Simulation summary

NaO4Cl [I-42m]
functional: LDA
formation energy: -0.92 eV/atom
lab value: NaO4Cl (Cmcm): formation enthalpy -383.3 kJ/mol, or -0.6621 eV/atom (298 K)

TiCu3Al4 [P4/mmm]
functional: r2SCAN
density of states within about 0.2 eV of the Fermi level: 0.436 states/eV per atom